DFT results

compound; symmetry; system; functional; remark; result; experiment
La3Pd15Bi2; P63/mmc; -; DFT-r2SCAN; -; K0 125 GPa; -
Zr₅CN₄; #166; -; DFT-r2SCAN; -; "calculated density 7.09 g cm⁻³; decomposition energy (negative if stable) 16 meV/atom; cohesive energy 7.29 eV per atom; DOS(EF) 0.29 per eV per atom"; -
LuPa3N4; P4/nmm; -; DFT-PBEsol; -; magnetization M 0.00 μB/atom; -
(001) W₃Al surface; #129; -; DFT-PBEsol; -; γ_surf 1.53 J/m²; -
(111) Y₅Ag₂ surface; #15; -; DFT-r2SCAN; -; γ_surf 1.12 J/m²; -
BiTa₃O₉; #62; -; DFT-r2SCAN; -; "calculated density 9.42 g cm⁻³; decomposition energy (negative if stable) 17 meV/atom; cohesive energy 6.75 eV per atom"; -
LiMn₆Si₆; #191; -; DFT-r2SCAN; -; E_form -0.25 eV per atom; -
GeNbSe; C2/m; -; r2SCAN+rVV10; -; K0 121 GPa; -
CsY₃₀N₃₀; #12; -; r2SCAN+rVV10; -; "calculated density 5.82 g cm⁻³; decomposition energy (negative if stable) 88 meV/atom; cohesive energy 6.42 eV per atom; DOS(EF) 0.06 per eV per atom"; -
SiO2; P212121; -; DFT-HSE06; -; calculated Eg 7.50 eV; SiO2 (amorphous, fused silica): band gap 9.0 eV (298 K)
TiIrO4; Cmmm; (010) surface; DFT-r2SCAN; -; workfunction 5.98 eV; -
scheelite-type NaReO₄; -; -; DFT-HSE06; -; calculated minimum vertical gap between the valence and conduction bands 5.14 eV; -
NaDyO₂; #15; -; DFT-HSE06; 4f levels left out; calculated Eg 5.89 eV; -
Ti₇Mo₂C₆Sb₂; #12; Heᵢ center; DFT-r2SCAN; -; "Eb of one added He atom -1.42 eV; volume change on inserting one He atom 6.3 Å^3; He-induced change in net cell magnetic moment (one atom added) 0.00 μB"; -
Sb₂O₅; #62; -; DFT-HSE06; -; calculated minimum vertical gap between the valence and conduction bands 2.34 eV; -
CsAlWSi2N5; P3; (0001) surface; r2SCAN+rVV10; -; γ_surf 0.13 J/m²; -
Hf₂Sn₃O₁₀; #31; -; DFT-HSE06; -; E_form -2.45 eV per atom; -
Na3C2As; P3m1; -; DFT-r2SCAN; -; magnetization M 0.00 μB/atom; -
(150) TiGeSi surface; #63; -; DFT-r2SCAN; -; γ_surf 1.32 J/m²; -
LiMg₃InTe₅; #1; -; r2SCAN+rVV10; -; E_form -0.91 eV per atom; -
(100) Gd₈AgGa₇O₂₄ surface; #14; -; DFT-r2SCAN; -; γ_surf 1.13 J/m²; -
(110) Ba₆RuPo₂ surface; #225; -; r2SCAN+rVV10; -; γ_surf 0.33 J/m²; -
Cs₇Rb; #225; -; DFT-r2SCAN; -; magnetization M 0.00 μB/atom; -
InNb₄Te₄Se₄; #160; -; r2SCAN+rVV10; -; "calculated density 6.33 g cm⁻³; decomposition energy (negative if stable) 18 meV/atom; cohesive energy 4.63 eV per atom"; -
(101̄2) Si₃TeO₉ surface; #176; -; DFT-r2SCAN; -; γ_surf 1.31 J/m²; -
(110) BeGaB₃O₇ surface; #20; -; DFT-r2SCAN; -; γ_surf 1.21 J/m²; -
NaMo2(PO4)3; C2; element: O, u: Mo 1.7; r2SCAN+U with 1.7 eV on Mo; -; E_f(V_O) at the surface 3.64 eV; -
La₂Zn₂O₅; #62; -; DFT-r2SCAN; -; "shear modulus G 43 GPa; modulus of elasticity 116 GPa"; -
Nb3Ge; P1; -; DFT-r2SCAN; -; "shear modulus G 60 GPa; modulus of elasticity 162 GPa"; -
InVO₄; #63; -; r2SCAN+U; -; "calculated density 4.69 g cm⁻³; decomposition energy (negative if stable) -44 meV/atom"; InVO4 (phase not stated): density 4.61 g/cm³ (crystalline phase)
Ca₁₀NiCr₉O₄₀; #119; -; r2SCAN+U; -; "shear modulus G 30 GPa; modulus of elasticity 80 GPa"; -
K₂Si₄O₉ wadeite; -; -; DFT-r2SCAN; -; magnetization M 0.00 μB/atom; -